Compound  Symmetry  System  Theory  Result
Y₃CoAlS₇(11-20) surface  P6₃, hexagonal  Y-terminated, with YS beneath  r2SCAN  outward shift δz of outer Y atoms with respect to mid-slab -0.45 Å
BiMgO₃(010) surface  P2₁/c, monoclinic  O-terminated, with 2 O beneath  r2SCAN  outward shift δz of outer O atoms with respect to mid-slab -0.52 Å
TlAgO₂(10-11) surface  R-3m, rhombohedral  terminated by half a plane of Tl, with O beneath  r2SCAN  outward shift δz of outer Tl atoms with respect to mid-slab -0.75 Å
monoclinic copper(II) fluoride(11-1) surface  -  F-terminated, with F and 2 Cu beneath  r2SCAN  outward shift δz of outer F atoms with respect to mid-slab -0.08 Å
YSc₃O₆(201) surface  Ia-3, cubic  terminated by O (out of 4 O), with Sc, ScO, O, 3 O (out of 4 O) and Y₂Sc₂ beneath  r2SCAN  outward shift δz of outer O atoms with respect to mid-slab -0.17 Å
CaRh₂Ge₂(103) surface  I4/mmm, tetragonal  Rh-terminated, with Ge beneath  r2SCAN  outward shift δz of outer Rh atoms with respect to mid-slab -0.28 Å
lanthanum pentaphosphide(001) surface  P2₁/m, monoclinic  La-terminated, with 2 P beneath  r2SCAN  outward shift δz of outer La atoms with respect to mid-slab -0.99 Å
Fe₃Co(010) surface  Cmcm, orthorhombic  Fe₃Co-terminated, with Fe₃Co beneath  r2SCAN  outward shift δz of outer Co atoms with respect to mid-slab -0.10 Å
La₂GeS(101) surface  I4₁/amd, tetragonal  LaS-terminated, with LaGe beneath  r2SCAN+rVV10  outward shift δz of outer S atoms with respect to mid-slab -0.08 Å; outward shift δz of outer La atoms with respect to mid-slab -0.12 Å
In₃BiTe(001) surface  P2₁/m, monoclinic  In-terminated, with Te beneath  r2SCAN+rVV10  outward shift δz of outer In atoms with respect to mid-slab -0.39 Å
post-perovskite MgGeO3  Cmcm  (011) surface, ending in O over O and O  r2SCAN  outward shift δz of outer O atoms with respect to mid-slab -0.06 Å
SrIr₂GaSi(100) surface  P4/nmm, tetragonal  SrIr₂GaSi-terminated, with SrIr₂GaSi beneath  r2SCAN  outward shift δz of outer Sr atoms with respect to mid-slab 0.14 Å; outward shift δz of outer Ga atoms with respect to mid-slab 0.06 Å; outward shift δz of outer Si atoms with respect to mid-slab 0.01 Å